r²SCAN gives a (111)-oriented surface of Ru₂AlSn in Fm3̄m (top layer half a layer of Sn, then Ru) a WF of 4.46 eV.
HSE predicts that N_Te in chalcopyrite copper gallium ditelluride has an E(0/-) - E_VBM of 0.03 eV and an E_CBM - E(0/-) of 1.37 eV.
r²SCAN predicts that a (101)-oriented surface of lanthanum(III) hypophosphite (La(H₂PO₂)₃) in P1̄ (top layer H (out of H₂O), then PO, H, H, H, HO (out of H₂O) and PO, from the bulk band edges) has an E_vac − E_VBM of 6.64 eV.
r2SCAN with HSE06 band edges predicts that Ce_Si in beta-trisilicon tetranitride (remark: further charges may be stable) has an emission bandwidth at 300 K for hole capture by a center of charge -1 of 0.59 eV.
r2SCAN with HSE06 band edges gives Co on Sc's site in wolframite-type ScTaO4 in P2/c a number of unpaired electrons in the +3 charge state of 3, a number of unpaired electrons in the +2 charge state of 2, a number of unpaired electrons in the +1 charge state of 1, a number of unpaired electrons in the 0 charge state of 4, a number of unpaired electrons in the -1 charge state of 3 and a number of unpaired electrons in the -2 charge state of 2.
r²SCAN predicts that the (100) surface of Na2Zn2Si2O7 in Ama2 (ending in half a plane of Na over O, from the bulk band edges) has an E_vac − E_VBM of 6.00 eV.
r²SCAN predicts that NiFe₅O₈ in R3̄m has a calculated electronic band gap of 0.00 eV.
HSE gives the (011) surface of CdAsP in I212121 (ending in half a plane of Cd over As, from the bulk band edges) an electron affinity of 3.23 eV.
r2SCAN with HSE06 band edges predicts that Ge_As in loellingite iron diarsenide (in the growth regime where the defect forms most readily) has a ΔHf (EF = E_VBM + Eg/2) of 0.67 eV.
r²SCAN gives a (0001)-oriented surface of tin triphosphide (SnP₃) in R3̄m (top layer Sn, then 3 P) a surface energy of 0.19 J/m2.
r2SCAN+rVV10 predicts that a (001)-oriented surface of BiIn₃Te₂ in I4/mmm (top layer Te, then In) has a WF of 4.34 eV.
r²SCAN predicts that LaY₄In₅ in P4/mmm has a cell volume per atom of 27.3 A^3/atom.
HSE predicts that a (110)-oriented surface of In₂Nb₃F₉ in C2/m (top layer InF, then F, from the bulk band edges) has an E_vac − E_VBM of 4.61 eV.
HSE gives Al on Ti's site in TiS2 in R-3m an E(0/-) - E_VBM of 0.00 eV and an E_CBM - E(0/-) of 0.66 eV.
r2SCAN with HSE06 band edges gives Sr on Cs's site in Cs2ZrF6 in P-3m1 (remark: further charges may be stable) an E(+/0) - E_VBM of 7.12 eV and an E_CBM - E(+/0) of 2.10 eV.
r²SCAN gives the P_Si–P_Si pair in zircon-type hafnium orthosilicate (remark: some electrons of P_Si–P_Si(-4) may be the host's own; P_Si–P_Si(-4) may not be converged) an E(2-/4-) - E_VBM of 5.57 eV.
r²SCAN predicts that a (001)-oriented surface of BaAg₃Al₂ in Cmcm (top layer 2 Al, then BaAg₃) has a WF of 3.92 eV.
r2SCAN+U gives a disordered solid solution of GdTi₀.₁₂₅V₀.₈₇₅O₃ in Pnma an enthalpy of formation of -3.28 eV atom⁻¹.
r2SCAN with HSE06 band edges predicts that F_O in monoclinic zinc metasilicate pyroxene (at (0.12, 0.26, 0.13), Wyckoff 8f) has a zero-phonon transition energy for hole capture by the q = 0 defect of 4.49 eV, a Franck–Condon shift for hole capture at charge 0 of 1.45 eV, an average phonon energy for hole capture in charge state 0 of 58 meV, a Huang–Rhys factor S (lower bound, hole capture, q = 0) of 25.2, a classical barrier ΔEb for non-radiative hole capture in the 0 charge state of 1.58 eV and a vertical emission energy for radiative hole capture by the 0 state of 3.03 eV.
r²SCAN gives a (110)-oriented surface of CoNiAs₄ in P2/m (top layer 2 As, then CoNi) an As surface-atom displacement along the outward normal, referenced to the slab center of -0.20 Å.
DD-RSH-CAM gives Cd_P in chalcopyrite cadmium silicon diphosphide (remark: further charges may be stable) an emission bandwidth at 300 K for hole capture by a center of charge 0 of 0.27 eV.
r2SCAN+rVV10 with HSE06 band edges gives Fe_W in ordered W₀.₅Mo₀.₅S₂ in P3̄m1 (remark: further charges may be stable) a free-to-bound emission linewidth at 300 K (electron capture in charge state 0) of 0.33 eV.
r2SCAN+rVV10 predicts that CaBi₂Te₄ in R3̄m has an exfoliation energy of 18.1 meV/Å², an E_exfol/atom of 44 meV/atom and an ionization potential (IP) of the isolated layer of 5.73 eV.
r²SCAN predicts that a (101̄1)-oriented surface of MnTa₄S₈ in P6₃/mmc (top layer half a layer of S, then Mn, 2 S, 2 S and 4 Ta) has a WF of 5.28 eV.
r²SCAN gives a (051)-oriented surface of Cu₂SnO₃ in Imm2 (top layer O (out of SnO), then Cu) a WF of 5.40 eV.
r²SCAN gives a (103)-oriented surface of SrAg₂InGe in Imm2 (top layer In, then Ge) a WF of 3.72 eV.
r2SCAN+U gives W₃O₇(PO₄) in P2₁2₁2₁ a spontaneous magnetization of 0.048 T and a spin polarisation at the Fermi level of 23 %.
HSE gives a (001)-oriented surface of SrRh₂O₄ in Pmmn (top layer half a layer of O, then half a layer of Rh, Sr, half a layer of O and 4 O, from the bulk band edges) an electron affinity of 3.51 eV.
r²SCAN predicts that diffusion of interstitial Cu in tetragonal strontium titanium oxide (charge state +1) (remark: this method missed its lab check) has an Em (3D) of 1.15 eV.
RPA+ on r2SCAN's orbitals predicts that La migration by the vacancy mechanism in La2O3 (hexagonal, charge -3) (remark: not checked against measurements) has a migration energy for a single jump over the shortest distance (3.77 Å) of 2.10 eV.
r²SCAN predicts that a (100)-oriented surface of Ca₂MgAl₂Si₃O₁₂ in P1̄ (top layer 2 O, then MgAlO₂, from the bulk band edges) has an E_vac − E_VBM of 7.78 eV.
r2SCAN with HSE06 band edges predicts that V_Si in Ba₄MgSi₂N₆ in Fddd has a number of unpaired electrons in the +2 charge state of 0.00, a number of unpaired electrons in the +1 charge state of 1, a number of unpaired electrons in the -1 charge state of 1, a number of unpaired electrons in the -2 charge state of 0.00, a number of unpaired electrons in the -3 charge state of 1 and a number of unpaired electrons in the -4 charge state of 0.00.